[LDA] HgGa₂Se₄ (space group P4̄2m): lowest optical phonon at the zone centre (negative if imaginary) = 44.29 cm⁻¹
[PBEsol] Ta₅Fe (space group P4/mmm), under biaxial strain of +2.4% in the (100) plane, other dimensions fixed: lowest optical phonon at the zone centre (negative if imaginary) = 58.82 cm⁻¹
[CHGNet 0.3.0+D3(BJ) (machine-learned potential)] MgBe₅S₂Te₄ (space group P3m1), under uniaxial strain of +3% in the [0001] direction, other dimensions fixed: lowest optical phonon at the zone centre (negative if imaginary) = 26.56 cm⁻¹
[r2SCAN] Zn₄SSe₂Te (space group P3m1): lowest optical phonon at the zone centre (negative if imaginary) = 38.61 cm⁻¹, mean lattice thermal conductivity at 300 K = 10.48 W/(m K), lattice thermal conductivity across the c axis at 300 K = 11.39 W/(m K), lattice thermal conductivity along the c axis at 300 K = 8.645 W/(m K), mean lattice thermal conductivity at 300 K with a single isotope of each element = 10.95 W/(m K)
[PBEsol] MoPtO₄ (space group I4₁md), at the lattice parameters of MnPtO₄: lowest optical phonon at the zone centre (negative if imaginary) = -132.4 cm⁻¹
[MACE-MPA-0 (machine-learned potential)] MnZn₂CoSe₄ (space group P4̄2m), -0.75% uniaxial deformation along [001] (remark: doubtful: it relaxed to a cell whose proportions differ from the given one's by over 8%): lowest optical phonon at the zone centre (negative if imaginary) = 56.21 cm⁻¹
[r2SCAN] AgPN₂ (space group I4̄2d), at 16 GPa: lowest optical phonon at the zone centre (negative if imaginary) = 106.0 cm⁻¹, mean electronic relative permittivity = 5.487, long-wavelength refractive index (mean over directions) = 2.342, birefringence (extraordinary less ordinary index) = -0.065
[PBEsol] Na2GeBr4 (space group Cmmm): lowest optical phonon at the zone centre (negative if imaginary) = 20.66 cm⁻¹, mean electronic relative permittivity = 3.750, long-wavelength refractive index (mean over directions) = 1.937
[HISS] SrTiPt₂Ga (space group I4̄m2), biaxially strained by -0.5% in the (001) plane: lowest optical phonon at the zone centre (negative if imaginary) = 95.76 cm⁻¹
[HSE06] B₄N₂AsP (space group Pm): lowest optical phonon at the zone centre (negative if imaginary) = 172.2 cm⁻¹
[PET-MAD-S 1.6 (machine-learned potential)] LiCd₂AlSe₄ (space group I4̄2m): lowest optical phonon at the zone centre (negative if imaginary) = 57.62 cm⁻¹
[PBEsol] Zn2HfO4 (space group Pbam): lowest optical phonon at the zone centre (negative if imaginary) = 45.82 cm⁻¹, mean electronic relative permittivity = 4.708, mean lattice thermal conductivity at 300 K = 7.938 W/(m K), mean lattice thermal conductivity at 300 K with a single isotope of each element = 8.022 W/(m K), long-wavelength refractive index (mean over directions) = 2.170
[PET-OMat-S (machine-learned potential)] Cu₂ZnCl₄ (space group P4̄2m), at the lattice parameters of Cu₂ZnBr₄: lowest optical phonon at the zone centre (negative if imaginary) = 11.65 cm⁻¹
[LDA] alpha-PtO₂ (space group P3̄m1): lowest optical phonon at the zone centre (negative if imaginary) = 513.5 cm⁻¹
[PET-MAD-S 1.6 (machine-learned potential)] Hf₂PbC MAX phase, biaxially strained by +0.75% in the (0001) plane: lowest optical phonon at the zone centre (negative if imaginary) = 44.31 cm⁻¹
[PBEsol] SnHfSiGeO₇ (space group P1), under uniaxial strain of -3.6% in the [001] direction, other dimensions fixed: lowest optical phonon at the zone centre (negative if imaginary) = 70.40 cm⁻¹, mean electronic relative permittivity = 4.369, long-wavelength refractive index (mean over directions) = 2.090
[HISS] SrCaOTe (space group P6₃mc): lowest optical phonon at the zone centre (negative if imaginary) = 47.89 cm⁻¹
[PBEsol] LiMgTeI (space group P3m1): lowest optical phonon at the zone centre (negative if imaginary) = 36.80 cm⁻¹, mean electronic relative permittivity = 5.169, long-wavelength refractive index (mean over directions) = 2.274, birefringence (extraordinary less ordinary index) = -0.036
[r2SCAN] Zn2Si (space group Fm-3m), +2% biaxial strain in the (001) plane, other dimensions held: lowest optical phonon at the zone centre (negative if imaginary) = 122.7 cm⁻¹
[MACE-MPA-0 (machine-learned potential)] Ca₆Se₃O₂ (space group C2/m): lowest optical phonon at the zone centre (negative if imaginary) = 75.29 cm⁻¹
[HSEsol] VMoIrAu (space group Pmmm): lowest optical phonon at the zone centre (negative if imaginary) = 73.54 cm⁻¹
[MACE-MPA-0 (machine-learned potential)] LaEr2Tl (space group P4/mmm): lowest optical phonon at the zone centre (negative if imaginary) = 57.87 cm⁻¹
[HSE06] Ca₄Bi₆O₁₃ (space group Amm2): lowest optical phonon at the zone centre (negative if imaginary) = 39.41 cm⁻¹
[PBEsol] MgCd₂PbSSe₃ (space group Pm), at the lattice parameters of MgCd₂HgSSe₃: lowest optical phonon at the zone centre (negative if imaginary) = 15.16 cm⁻¹
[PET-OMAD-S+D3(BJ) (machine-learned potential)] In₂Al₅Sb₄As₃ (space group R3m), at 2 GPa: lowest optical phonon at the zone centre (negative if imaginary) = 23.31 cm⁻¹
[PET-OMat-S (machine-learned potential)] Cu₅Ge (space group C2/m): lowest optical phonon at the zone centre (negative if imaginary) = 106.4 cm⁻¹
[MACE-MPA-0 (machine-learned potential)] CaGeO₂S (space group P4mm): lowest optical phonon at the zone centre (negative if imaginary) = 139.7 cm⁻¹
[GFN1-xTB (tight binding)] In₃P₂As (space group C222): lowest optical phonon at the zone centre (negative if imaginary) = 39.06 cm⁻¹
[vdW-DF-cx] LiVOsPb (space group F4̄3m): lowest optical phonon at the zone centre (negative if imaginary) = 156.5 cm⁻¹
[r2SCAN] Ga₆AlSb₇ (space group I4̄m2): lowest optical phonon at the zone centre (negative if imaginary) = 37.65 cm⁻¹, mean lattice thermal conductivity at 300 K = 29.59 W/(m K), lattice thermal conductivity across the c axis at 300 K = 33.41 W/(m K), mean lattice thermal conductivity at 300 K with a single isotope of each element = 30.19 W/(m K)
[r2SCAN] MgCdHg₂Se₄ (space group Pm): lowest optical phonon at the zone centre (negative if imaginary) = 19.93 cm⁻¹
[BLYP] ScO₂ (space group C2/m), +1.5% uniaxial deformation along [100]: lowest optical phonon at the zone centre (negative if imaginary) = 184.6 cm⁻¹